First-principles data

Crystal	Symmetry	System	Theory	Result
Fe<sub>5</sub>WSi<sub>4</sub>	P4/mmm	-	DFT (PBEsol)	volume 10.7 Å³/atom
YInCu<sub>2</sub>O<sub>2</sub>Se<sub>2</sub>	P4mm	-	hybrid DFT (HSE06)	calculated band gap 0.00 eV
Pd<sub>3</sub>Ge	Pmmn	-	BEEF-vdW	reflectance at 589 nm 58.11 %; refractive index at 589 nm 2.438; extinction coefficient at 589 nm 3.385; refractive index at 193 nm 1.461; extinction coefficient at 193 nm 1.815
Sc<sub>4</sub>In<sub>3</sub>N<sub>7</sub>	I4/mmm	I4/mmm chemical order, 19% hetero-pairs	DFT (r2SCAN)	energy of formation -1.23 eV/atom